First-principles data

r2SCAN+rVV10//rev-vdW-DF2 gives Si3H8 adsorbed on the Si-terminated NiSi2(111) surface (remark: the same calculation in rev-vdW-DF2 missed its lab check) a binding energy to the surface (negative if bound) of -0.51 eV and a ΔE_form (ref. SiH4(g) and H2(g)) of -0.32 eV. optB88-vdW//rev-vdW-DF2 gives CH3I(ads) on NiSi(111) with Ni/Si termination (remark: the same calculation in rev-vdW-DF2 missed its lab check) a binding energy to the surface (negative if bound) of -0.65 eV and an E_f [CH4(g)/HI(g)/H2(g) reference] of -0.01 eV. ωB97M-V//r2SCAN+rVV10 predicts that an adsorbed O atom on GaAs(110) with every outermost Ga capped by one OH and every outermost As by one H (coverage 0.74 per nm²) (remark: not checked against measurements; the surface is metastable, as it has a lower form; at best metastable, as a reacted form is lower in r2SCAN+rVV10; a bond of the surface opens) has a ΔE_ads (negative means binding) of -4.31 eV and an adsorption energy using one-half the total energy of free O2 as the zero of -1.63 eV. RPBE-D3//r2SCAN+rVV10 predicts that NO/H:4H-SiC(0001), with each top-layer Si bonded to a single H (coverage 1.02 per nm², intact) (remark: not checked against measurements; at best metastable, as a reacted form is lower in r2SCAN+rVV10) has a ΔE_ads (negative means binding) of -0.09 eV. RPBE//rev-vdW-DF2 predicts that CH2CO/Rh(111) (remark: the same calculation in rev-vdW-DF2 missed its lab check) has a binding energy to the surface (negative if bound) of -0.81 eV and an E_f [CH4(g)/H2O(g)/H2(g) reference] of 3.14 eV. RPBE-D3//r2SCAN+rVV10 predicts that tricarbonyl(1,3-cyclohexadiene)ruthenium adsorbed on dried amorphous SiO2, with strained, exposed Si and 1.4 free OH per nm² (coverage 0.69 per nm², intact) (remark: the same calculation in r2SCAN+rVV10 missed its lab check; one small patch, and a learned potential made the glass; the surface is metastable, as it has a lower form) has a ΔE_ads (negative means binding) of -0.76 eV. r2SCAN+rVV10 predicts that MoO2Cl2 adsorbed on bare Mo(110) (coverage 0.89 per nm², intact) (remark: this method missed its lab check; partly dissociated, with a bond stretched by over 18%; at best metastable, as a reacted form is lower in r2SCAN+rVV10) has a ΔE_ads (negative means binding) of -5.06 eV. rev-vdW-DF2//r2SCAN+rVV10 gives MeOH adsorbed on bare anatase TiO2(101) (coverage 0.86 per nm², intact) a ΔE_ads (negative means binding) of -1.02 eV. RPA+rSE@PBEsol//r2SCAN+rVV10 gives SiH2Cl2 adsorbed on bare Ge(100), with buckled dimers (p(2×2)) (coverage 0.78 per nm², intact) (remark: not checked against measurements; at best metastable, as a reacted form is lower in r2SCAN+rVV10) a ΔE_ads (negative means binding) of -0.42 eV. rev-vdW-DF2 predicts that N2 on a (2×2)-O overlayer at fcc hollows on Ir(111), θ_O = 1/4 ML (coverage 0.98 per nm², intact) (remark: not checked against measurements) has a ΔE_ads (negative means binding) of -0.71 eV. RPBE-D3//r2SCAN+rVV10 predicts that H2S on H-terminated Si0.5Ge0.5(100)-(2×1), with one H per dimer atom (coverage 0.82 per nm², intact) (remark: not checked against measurements; one random arrangement of the alloy) has a ΔE_ads (negative means binding) of -0.22 eV. RPBE//rev-vdW-DF2 gives CH3CCH adsorbed on the Al-terminated Al3Ta(110) surface (remark: the same calculation in rev-vdW-DF2 missed its lab check) a binding energy to the surface (negative if bound) of -0.94 eV and a ΔE_form (ref. CH4(g) and H2(g)) of 4.03 eV. rev-vdW-DF2 predicts that MeOH adsorbed on TiN(111), with a full layer of O in the places of the next N (coverage 1.08 per nm², intact) (remark: not checked against measurements; an idealized termination) has a ΔE_ads (negative means binding) of -0.38 eV. r2SCAN+rVV10//rev-vdW-DF2 predicts that F atom adsorbed on PtSi(011), Si-terminated, in the setting with b < a < c (remark: the same calculation in rev-vdW-DF2 missed its lab check) has a binding energy to the surface (negative if bound) of -5.71 eV and a ΔE_form (ref. HF(g) and H2(g)) of -2.03 eV. optB88-vdW//rev-vdW-DF2 gives SiH3CH3 adsorbed on Si-terminated t-MoSi2(112) (remark: the same calculation in rev-vdW-DF2 missed its lab check) a binding energy to the surface (negative if bound) of -0.38 eV and an E_f [CH4(g)/SiH4(g)/H2(g) reference] of -0.13 eV. RPBE-D3//r2SCAN+rVV10 gives RuCp2 adsorbed on GaN(0001), with NH2 on three in four of the top Ga atoms and NH3 on the rest (coverage 0.95 per nm², intact) (remark: not checked against measurements; the slab has an unscreened polarization field) a ΔE_ads (negative means binding) of -0.52 eV.